Relaxed structures from a DFT study of interstitial Be at the Ga core of the 90° Shockley partial in GaAs (F-43m)

They can include metastable forms and reference structures, such as a clean host or a free molecule. Learned potentials proposed many of the starting structures, and made any amorphous part.

The defect in the dipole's cell (As288BeGa288, charge +3, net moment 1 μB), relaxed in r2SCAN:
577
Lattice="19.6274 -19.6999 0.0151 21.968 19.6999 -0.0305 0 0 16.0337" pbc="T T T"
Ga 17.993 -12.708 0.008
As 10.98 -10.259 0.016
As 17.965 -10.248 0.006
As 24.87 -10.226 0.002
Ga 20.282 -9.43 0.006
As 20.322 -6.971 0.007
As 27.2 -6.987 0.004
Ga 29.505 -6.2 0.022
Ga 8.592 -6.142 0.007
Ga 15.703 -6.149 0.001
Ga 22.639 -6.148 0.005
As 8.496 -3.679 0
As 22.764 -3.688 0.003
As 29.563 -3.744 0.014
Ga 3.806 -2.875 0
Ga 18.198 -2.87 0.003
Ga 25.085 -2.861 -0.004
As 3.444 -0.42 0.039
As 18.547 -0.425 -0.001
Ga 7.855 0.399 0.015
As 35.443 2.823 -0.001
As 21.145 2.875 0
As 14.338 3.018 0.015
Ga 23.479 3.71 -0.004
Ga 37.751 3.711 -0.017
Ga 16.645 3.762 0.017
As 30.601 6.101 0.028
As 16.707 6.19 0.014
As 23.584 6.164 -0.001
Ga 12.132 6.969 -0.013
Ga 19.008 6.994 0.004
Ga 25.915 6.973 0.001
Ga 32.937 6.95 -0.004
As 12.129 9.398 -0.002
As 19.022 9.438 0.006
As 25.947 9.434 -0.004
Ga 14.427 10.199 0.032
Ga 28.273 10.249 0.006
Ga 21.322 10.263 -0.005
As 21.28 12.719 -0.011
As 28.243 12.716 -0.013
Ga 16.688 13.459 -0.008
Ga 23.583 13.538 -0.017
Ga 18.849 16.796 -0.024
Ga 30.588 3.616 0.083
As 14.402 12.637 0.072
Ga 31.874 -3.017 0.216
Ga 14.056 0.625 0.226
As 32.434 -0.628 0.724
Ga 11.755 0.537 1.085
As 34.728 -0.621 1.737
Ga 12.175 -6.07 1.945
As 12.236 -3.57 1.857
As 28.793 -0.477 1.949
Ga 24.334 0.429 1.934
Ga 8.684 7.024 1.945
As 16.978 -16.816 2.005
Ga 19.277 -15.98 2.009
As 19.162 -13.529 2.009
As 26.027 -13.484 1.989
Ga 14.467 -12.748 2.012
Ga 21.463 -12.705 2.007
As 14.465 -10.265 2.006
As 21.433 -10.253 2.007
As 28.302 -10.25 1.993
Ga 30.614 -9.504 2.007
Ga 9.816 -9.407 2.024
Ga 16.798 -9.437 2.013
Ga 23.732 -9.423 2.008
As 30.605 -7.081 2.012
As 16.841 -6.967 2.017
As 23.766 -6.974 2.008
As 9.828 -6.912 2.006
Ga 19.177 -6.154 2.013
Ga 26.072 -6.171 2.005
As 5.016 -3.676 2.015
As 19.31 -3.692 2.018
As 26.167 -3.716 2.001
Ga 35.107 -3.039 2.007
Ga 21.648 -2.856 2.004
Ga 28.472 -2.933 2.015
Ga 7.334 -2.82 2.037
Ga 14.692 -2.833 1.983
As 21.978 -0.408 1.987
Ga 4.596 0.439 2.033
Ga 17.542 0.421 2.034
Ga 39.274 0.433 1.961
As 4.214 2.884 1.993
As 10.888 2.859 1.98
As 17.724 2.875 2.013
As 24.639 2.875 1.989
Ga 34.153 3.57 2.005
Ga 20.033 3.707 2.008
Ga 27.013 3.669 1.997
Ga 6.453 3.786 1.952
Ga 13.2 3.77 2.03
As 27.089 6.138 2
As 34.099 6.07 1.991
As 13.242 6.198 2.017
As 20.132 6.159 2.008
Ga 29.437 6.937 2.038
Ga 15.56 6.965 2.019
Ga 22.442 6.989 2.004
As 15.571 9.403 2.032
As 22.473 9.447 2.001
As 29.462 9.425 2.01
Ga 17.866 10.231 2.011
Ga 24.789 10.267 1.999
As 17.829 12.681 2.008
As 24.76 12.73 1.991
Ga 20.116 13.519 1.995
Ga 27.077 13.557 1.992
As 20.005 15.975 1.98
Ga 22.285 16.814 1.974
As 21.967 19.273 1.971
Ga 32.891 -6.302 2.117
As 6.981 -0.359 2.139
As 15.249 -0.416 2.062
As 31.709 2.77 2.136
As 32.855 -3.873 2.241
Ga 31.037 0.395 2.453
Be 10.268 1.011 3.173
As 11.839 -0.44 3.65
Ga 11.125 -2.85 3.926
As 38.08 -0.43 3.906
Ga 27.649 0.405 3.903
Ga 35.693 0.415 3.873
As 20.43 -16.82 4.012
Ga 22.711 -15.977 4.016
As 15.672 -13.543 4.011
As 22.606 -13.532 4.013
Ga 17.992 -12.716 4.012
Ga 24.89 -12.701 4.011
As 10.981 -10.27 4.022
As 17.968 -10.257 4.012
As 24.857 -10.261 4.011
Ga 27.154 -9.471 4.004
Ga 13.302 -9.4 4.002
Ga 20.284 -9.437 4.012
As 20.326 -6.98 4.012
As 27.157 -7.041 4.009
As 13.326 -6.907 3.98
Ga 29.467 -6.333 4.015
Ga 15.683 -6.122 4.019
Ga 22.638 -6.149 4.01
Ga 8.666 -6.048 4.017
As 29.46 -3.92 4.003
As 36.239 -3.768 4.03
As 15.787 -3.651 4.031
As 22.761 -3.695 4.007
As 8.67 -3.53 4.011
Ga 3.786 -2.877 4.01
Ga 18.173 -2.852 4.02
Ga 25.077 -2.874 4.002
As 3.448 -0.42 4.002
As 25.349 -0.422 3.975
Ga 1.123 0.428 3.986
Ga 14.146 0.445 4.038
Ga 20.887 0.426 4.025
As 28.15 2.827 4.025
As 14.306 2.891 4.001
As 21.159 2.876 4.008
As 35.415 2.856 3.992
As 7.521 3.061 4.005
Ga 16.616 3.704 4.015
Ga 23.494 3.706 3.998
Ga 37.75 3.7 3.973
Ga 9.774 3.918 4.029
As 16.685 6.15 4.022
As 23.598 6.166 4.003
As 9.84 6.313 3.964
Ga 32.939 6.936 4.005
Ga 12.151 7.038 4.017
Ga 18.991 6.97 4.01
Ga 25.929 6.985 4.001
As 19.014 9.418 4.01
As 12.132 9.457 4.016
As 25.969 9.455 3.999
Ga 14.444 10.201 4.043
Ga 21.314 10.253 4.005
Ga 28.299 10.287 4.006
As 21.275 12.709 3.999
As 28.3 12.775 3.992
Ga 16.692 13.482 4.019
Ga 23.577 13.532 3.992
As 23.459 15.989 3.98
Ga 18.853 16.818 3.976
As 18.536 -0.408 4.08
Ga 8.092 0.691 4.125
Ga 30.571 3.608 4.131
As 30.596 6.094 4.07
As 14.425 12.626 4.081
Ga 31.67 -3.045 4.245
As 31.155 -0.641 4.771
Ga 10.486 0.624 5.52
As 28.852 -0.624 5.762
As 34.78 -0.482 5.922
Ga 39.249 0.423 5.92
As 10.937 2.993 5.949
As 16.956 -16.823 6.011
Ga 19.264 -15.99 6.015
As 19.154 -13.537 6.019
As 26.029 -13.469 6.035
Ga 14.504 -12.706 6.016
Ga 21.457 -12.714 6.021
As 21.425 -10.26 6.02
As 14.483 -10.237 6.004
As 28.304 -10.236 6.016
Ga 30.611 -9.475 6.04
Ga 9.816 -9.411 6.026
Ga 16.812 -9.427 6.014
Ga 23.724 -9.434 6.016
As 16.854 -6.965 6.01
As 23.752 -6.987 6.017
As 30.605 -7.05 6.043
As 9.826 -6.916 6.023
Ga 19.187 -6.153 6.015
Ga 26.058 -6.201 6.016
Ga 12.173 -6.083 6.005
As 26.128 -3.756 6.015
As 5.013 -3.684 6.005
As 19.319 -3.696 6.013
As 12.235 -3.586 6
Ga 28.427 -3.028 5.989
Ga 21.656 -2.862 6.013
Ga 35.081 -2.945 6.016
Ga 7.323 -2.813 5.995
As 6.873 -0.358 5.989
As 21.989 -0.415 6.023
Ga 4.539 0.44 5.995
Ga 24.311 0.44 6.001
As 4.216 2.891 6.007
As 17.704 2.869 6.025
As 24.622 2.883 6.011
Ga 20.026 3.695 6.011
Ga 26.979 3.697 6.002
Ga 34.233 3.687 6.034
Ga 6.453 3.804 6.047
Ga 13.257 3.751 6.009
As 34.153 6.149 6.008
As 13.26 6.186 6.009
As 20.127 6.153 6.014
As 27.078 6.157 6.013
Ga 8.69 7.037 5.999
Ga 15.567 6.972 6.03
Ga 22.441 6.981 6.006
Ga 29.421 6.965 6.047
As 15.577 9.409 6.045
As 22.474 9.44 6.007
As 29.455 9.443 6.019
Ga 17.875 10.225 6.016
Ga 24.79 10.26 6.003
As 17.842 12.67 6.011
As 24.759 12.724 5.994
Ga 20.121 13.53 6
Ga 27.076 13.55 5.992
As 20.009 15.988 5.985
Ga 22.291 16.826 5.983
As 21.978 19.286 5.952
Ga 32.902 -6.289 6.096
Ga 14.651 -2.796 6.051
Ga 17.343 0.425 6.073
As 32.869 -3.857 6.174
As 14.936 -0.342 6.194
As 31.908 2.821 6.15
Ga 32.553 0.441 6.459
As 10.171 -0.426 7.698
Ga 10.83 -2.842 7.913
As 25.509 -0.422 7.941
Ga 27.904 0.417 7.899
Ga 35.932 0.39 7.876
As 20.425 -16.822 8.02
Ga 22.708 -15.985 8.028
As 15.675 -13.531 8.024
As 22.614 -13.53 8.024
Ga 17.994 -12.707 8.025
Ga 24.888 -12.658 8.03
As 10.979 -10.259 8.035
As 17.966 -10.248 8.024
As 24.871 -10.221 8.025
Ga 13.311 -9.426 8.012
Ga 20.283 -9.43 8.024
Ga 27.175 -9.424 8.022
As 20.323 -6.972 8.025
As 27.2 -6.982 8.025
As 13.354 -6.95 7.99
Ga 29.506 -6.198 8.041
Ga 8.593 -6.136 8.026
Ga 15.702 -6.147 8.016
Ga 22.64 -6.148 8.023
As 36.23 -3.794 8.003
As 8.504 -3.669 8.02
As 15.83 -3.686 8.013
As 22.765 -3.689 8.022
As 29.564 -3.743 8.032
Ga 3.818 -2.863 8.02
Ga 18.192 -2.87 8.02
Ga 25.086 -2.863 8.015
As 3.499 -0.405 8.036
As 18.531 -0.424 8.023
As 38.229 -0.438 7.956
Ga 1.133 0.423 8.004
Ga 7.882 0.45 8.049
Ga 20.858 0.428 8.004
As 35.443 2.824 8.016
As 7.612 2.913 8.004
As 21.145 2.875 8.02
As 28.185 2.855 7.984
As 14.367 3.006 8.033
Ga 23.478 3.711 8.013
Ga 37.752 3.712 7.999
Ga 9.853 3.803 7.995
Ga 16.654 3.763 8.027
As 30.601 6.101 8.045
As 9.838 6.227 7.984
As 16.717 6.194 8.033
As 23.584 6.165 8.016
Ga 12.14 6.997 8.014
Ga 19.014 6.999 8.02
Ga 25.915 6.975 8.018
Ga 32.937 6.95 8.013
As 12.134 9.421 8.015
As 19.028 9.443 8.023
As 25.948 9.437 8.013
Ga 21.327 10.269 8.011
Ga 28.273 10.252 8.023
As 21.287 12.724 8.005
As 28.246 12.721 8.005
Ga 16.692 13.465 8.008
Ga 23.59 13.546 8
As 23.481 16.004 7.986
Ga 18.852 16.799 7.992
Ga 30.587 3.616 8.101
Ga 14.434 10.212 8.05
As 14.406 12.647 8.089
Ga 31.875 -3.016 8.234
Ga 13.906 0.623 8.277
As 32.434 -0.627 8.742
Ga 11.664 0.625 9.329
As 34.728 -0.62 9.753
As 12.243 -3.58 9.876
Ga 24.332 0.429 9.949
As 10.968 2.927 9.948
As 16.977 -16.817 10.021
Ga 19.277 -15.981 10.025
As 19.163 -13.53 10.026
As 26.035 -13.493 10.012
Ga 14.466 -12.748 10.029
Ga 21.464 -12.707 10.026
As 14.464 -10.264 10.023
As 21.434 -10.253 10.026
As 28.304 -10.251 10.019
Ga 30.614 -9.502 10.029
Ga 9.814 -9.402 10.041
Ga 16.797 -9.436 10.029
Ga 23.733 -9.423 10.031
As 30.606 -7.079 10.031
As 16.839 -6.966 10.033
As 23.766 -6.974 10.028
As 9.827 -6.906 10.025
Ga 19.176 -6.153 10.029
Ga 26.073 -6.173 10.028
Ga 12.175 -6.071 9.961
As 5.024 -3.675 10.032
As 19.306 -3.691 10.035
As 26.167 -3.717 10.021
Ga 35.107 -3.038 10.024
Ga 21.644 -2.855 10.021
Ga 28.472 -2.934 10.033
Ga 14.684 -2.817 9.996
As 28.793 -0.478 9.966
As 21.975 -0.408 10.001
Ga 39.283 0.433 9.971
As 4.226 2.877 10.013
As 17.719 2.876 10.032
As 24.637 2.875 10.007
Ga 34.153 3.57 10.022
Ga 20.027 3.706 10.026
Ga 27.011 3.669 10.015
Ga 6.472 3.774 9.988
Ga 13.211 3.831 10.006
As 27.088 6.138 10.017
As 34.099 6.07 10.008
As 13.271 6.244 10.033
As 20.131 6.159 10.025
Ga 8.693 7.023 9.986
Ga 15.58 6.991 10.036
Ga 22.441 6.99 10.021
As 15.583 9.423 10.049
As 22.474 9.447 10.018
As 29.461 9.427 10.027
Ga 17.876 10.243 10.028
Ga 24.789 10.268 10.016
As 17.835 12.69 10.024
As 24.762 12.731 10.008
Ga 20.121 13.525 10.01
Ga 27.079 13.56 10.012
As 20.01 15.98 9.995
Ga 22.29 16.818 9.987
As 21.981 19.277 9.972
Ga 32.892 -6.301 10.136
Ga 7.343 -2.81 10.064
As 15.203 -0.402 10.075
Ga 4.634 0.432 10.054
Ga 17.5 0.423 10.05
Ga 29.436 6.938 10.055
As 7.023 -0.35 10.175
As 31.708 2.769 10.153
As 32.855 -3.872 10.258
Ga 31.037 0.395 10.472
As 11.752 -0.377 11.647
Ga 11.168 -2.773 11.927
As 38.084 -0.43 11.916
Ga 27.649 0.405 11.919
Ga 35.695 0.414 11.888
As 20.427 -16.822 12.027
Ga 22.711 -15.984 12.028
As 15.671 -13.542 12.028
As 22.608 -13.537 12.03
Ga 17.99 -12.716 12.027
Ga 24.896 -12.71 12.03
As 10.98 -10.268 12.038
As 17.966 -10.257 12.028
As 24.859 -10.268 12.031
Ga 27.157 -9.481 12.031
Ga 13.301 -9.398 12.019
Ga 20.282 -9.437 12.028
As 20.324 -6.979 12.028
As 27.158 -7.049 12.032
As 13.324 -6.906 11.998
Ga 29.467 -6.336 12.036
Ga 15.68 -6.119 12.034
Ga 22.636 -6.148 12.028
Ga 8.669 -6.025 12.035
As 29.46 -3.922 12.022
As 36.239 -3.769 12.047
As 22.759 -3.694 12.023
As 15.78 -3.649 12.043
As 8.692 -3.51 12.032
Ga 3.784 -2.885 12.023
Ga 18.164 -2.852 12.035
Ga 25.075 -2.873 12.019
As 3.442 -0.428 12.006
As 25.348 -0.421 11.991
Ga 1.121 0.426 11.995
Ga 20.882 0.426 12.037
As 28.15 2.827 12.041
As 14.285 2.877 11.99
As 21.152 2.876 12.028
As 35.414 2.855 12.008
As 7.564 2.997 12.006
Ga 16.586 3.694 12.029
Ga 23.489 3.706 12.016
Ga 37.749 3.7 11.989
Ga 9.848 3.811 11.976
As 16.683 6.144 12.037
As 9.843 6.235 11.978
As 23.596 6.166 12.02
Ga 32.938 6.937 12.021
Ga 12.135 7.023 12.032
Ga 18.987 6.966 12.027
Ga 25.928 6.985 12.018
As 12.128 9.445 12.036
As 19.013 9.416 12.027
As 25.969 9.455 12.016
Ga 21.312 10.251 12.022
Ga 28.3 10.29 12.023
As 21.273 12.707 12.015
As 28.304 12.777 12.009
Ga 16.691 13.481 12.036
Ga 23.574 13.528 12.008
As 23.455 15.985 11.995
Ga 18.854 16.818 11.992
As 18.531 -0.407 12.084
Ga 14.052 0.413 12.058
Ga 30.571 3.608 12.148
As 30.595 6.094 12.087
Ga 14.44 10.197 12.06
As 14.423 12.623 12.099
Ga 8.045 0.611 12.246
Ga 31.67 -3.047 12.263
As 31.155 -0.642 12.789
Ga 10.302 0.597 13.323
As 28.851 -0.625 13.779
As 34.781 -0.484 13.937
Ga 39.245 0.421 13.933
As 16.953 -16.825 14.027
Ga 19.26 -15.991 14.029
As 19.151 -13.537 14.035
As 26.032 -13.498 14.047
Ga 14.503 -12.704 14.033
Ga 21.454 -12.715 14.034
As 21.424 -10.261 14.035
As 28.308 -10.274 14.036
As 14.481 -10.235 14.022
Ga 9.815 -9.408 14.041
Ga 16.811 -9.426 14.03
Ga 23.723 -9.435 14.03
As 16.852 -6.964 14.026
As 23.751 -6.988 14.033
As 9.826 -6.913 14.037
Ga 19.185 -6.152 14.031
Ga 26.057 -6.201 14.033
Ga 12.171 -6.071 14.019
As 26.127 -3.756 14.031
As 4.995 -3.706 14.021
As 19.317 -3.695 14.027
As 12.229 -3.577 14.013
Ga 28.426 -3.028 14.005
Ga 21.654 -2.861 14.029
Ga 35.08 -2.947 14.033
Ga 7.304 -2.838 14.009
As 21.99 -0.415 14.034
Ga 4.463 0.426 14.034
Ga 24.311 0.44 14.015
As 4.212 2.882 14.017
As 10.935 2.904 13.957
As 17.689 2.87 14.042
As 24.622 2.884 14.027
Ga 13.221 3.724 13.995
Ga 20.015 3.694 14.03
Ga 26.979 3.697 14.018
Ga 6.468 3.769 14.023
As 34.152 6.149 14.024
As 13.255 6.165 14.02
As 20.123 6.15 14.032
As 27.078 6.158 14.03
Ga 8.704 6.987 14.004
Ga 15.557 6.963 14.04
Ga 22.438 6.977 14.024
As 22.469 9.435 14.024
As 29.456 9.444 14.035
Ga 17.87 10.221 14.031
Ga 24.786 10.252 14.02
As 17.839 12.666 14.028
As 24.75 12.714 14.011
Ga 20.118 13.527 14.017
Ga 27.066 13.534 14.006
As 20.005 15.986 14.001
Ga 22.287 16.822 13.998
As 21.972 19.283 13.963
Ga 30.608 -9.488 14.058
As 30.603 -7.06 14.062
Ga 32.899 -6.294 14.113
Ga 14.644 -2.807 14.07
As 6.75 -0.419 14.057
Ga 17.359 0.424 14.08
Ga 34.233 3.687 14.051
Ga 29.421 6.966 14.063
As 15.574 9.401 14.061
As 32.869 -3.861 14.191
As 14.967 -0.356 14.177
As 31.908 2.821 14.166
Ga 32.554 0.44 14.475
As 10.138 -0.435 15.616
Ga 10.813 -2.825 15.92
Ga 27.903 0.417 15.915
Ga 35.932 0.389 15.893
As 20.419 -16.822 16.035
Ga 22.704 -15.984 16.033
As 15.675 -13.532 16.04
As 22.61 -13.53 16.037
Ga 24.887 -12.664 16.031
Ga 13.31 -9.423 16.031
Ga 27.176 -9.431 16.027
As 13.352 -6.944 16.006
As 36.228 -3.799 16.02
As 15.833 -3.689 16.029
As 25.509 -0.42 15.956
As 38.229 -0.439 15.974
Ga 1.096 0.421 16.031
Ga 20.869 0.427 16.019
As 7.568 2.868 16.014
As 28.186 2.856 15.999
Ga 9.802 3.729 15.954
As 9.84 6.166 16.01
As 23.47 15.997 16.004
